orthorhombic MgPSbSn in I2$_1$2$_1$2$_1$, orthorhombic
functional: GGA-PBEsol
calculated band gap E$_g$: 0.4 eV

orthorhombic SiO$_2$ (silica) in C222$_1$, orthorhombic, ε_[001] = +4.5%, uniaxial
functional: r²SCAN
remark: doubtful: the cell's symmetry or starting geometry may have kept it from a lower structure
crystallographic density D$_x$: 2.121 g cm⁻³
average nearest-neighbor distance: 1.607 angstrom
shortest O–X distance (X in the first shell): 1.603 angstrom
d$_{max}$ from O to its first coordination shell: 1.611 angstrom
average transverse strain: 0.368 %
experiment: unstrained SiO2 (α-tridymite, C2221): density 2.26 g/cm³

In2GaAlP4 in Pm, -3% uniaxial strain along [010], other dimensions held
functional: HSE
average nearest-neighbor distance: 2.390 angstrom
shortest Al–X distance (X in the first shell): 2.341 angstrom
d$_{max}$ from Al to its first coordination shell: 2.417 angstrom

Al4Sb3As in P21
functional: LDA
remark: doubtful: it includes the strain energy of another functional's geometry
E$_{form}$: -0.1 eV per atom

CdZn4STe4 in Imm2
functional: MACE-MPA-0 (machine-learned potential)
bulk modulus: 46 GPa

Ag2ZnSiS4 in Pc, -2% uniaxial strain along [001]
functional: HSE
lowest optical-branch frequency at the BZ center (negative for an imaginary mode): 37.70 1/cm

triclinic BeBr$_5$CsMg in P1, triclinic
functional: GGA-PBEsol
θ$_D$ from elastic constants: 111.8 K

TiPtZn in P-3m1
functional: GGA-PBEsol
N(E) within ~0.2 eV of E$_F$: 0.368 states/eV per atom
Drude plasma energy ħω_p averaged over directions: 2.872 eV
ab-plane unscreened plasma frequency: 3.109 eV
Drude plasma frequency for light polarized along c: 2.327 eV
direction-averaged ρλ: 24.25 10⁻¹⁶ Ω m²
(ρλ)_ab: 20.87 10⁻¹⁶ Ω m²

cubic CaLa$_2$Se$_4$ in Fd$\bar{3}$m, cubic, at the lattice parameters of SrLa$_2$Se$_4$
functional: HSE
calculated direct band gap: 3.156 eV

orthorhombic ordered YFe$_2$Si$_{1.5}$Ge$_{0.5}$ in Amm2, orthorhombic
functional: PET-OMat-S (machine-learned potential)
mean atomic volume: 15 Å³ per atom

rhombohedral Be$_2$Se$_4$TeZn$_3$ in R3m, rhombohedral, -1% isotropic strain within the (11$\bar{2}$0) plane
functional: GGA-PBEsol
lowest optical-branch frequency at the BZ center (negative for an imaginary mode): 39.04 1/cm

ZrSiO4 in P4/nbm
functional: HSE
calculated band gap E$_g$: 5.1 eV
experiment: ZrSiO4 (body-centred tetragonal, I41/amd): band gap 6.5 eV (approximate)

tetragonal B$_7$N$_4$P$_3$ in I$\bar{4}$m2, tetragonal
functional: GGA-PBEsol
bulk modulus: 254 GPa

orthorhombic RhV in Cmcm, orthorhombic
functional: GGA-PBEsol
N(E) within ~0.4 eV of E$_F$: 0.935 states/eV per atom
shear modulus (VRH average): 104.0 GPa
E$_{Hill}$: 274.6 GPa
Voigt-Reuss-Hill Poisson ratio ν$_{VRH}$: 0.321
longitudinal sound speed in the polycrystalline material: 6.391 km s⁻¹
polycrystalline shear wave velocity: 3.281 km s⁻¹

Cd2Mg3S3Se2 in Imm2
functional: r²SCAN
lowest optical-branch frequency at the BZ center (negative for an imaginary mode): 40.02 1/cm

tetragonal Cl$_5$Fr$_2$NbSe in I4mm, tetragonal, ε_[001] = -1.5%, uniaxial
functional: PET-MAD-S 1.6 (machine-learned potential)
mean atomic volume: 32 Å³ per atom